Calculated properties

crystal  symmetry  system  method  density of states within about 0.4 eV of the Fermi level [states/eV per atom]
Sr3Ni4Ge4  I-43m  neutral Ge-on-Ni antisite, 33-atom cell  r²SCAN+rVV10  0.538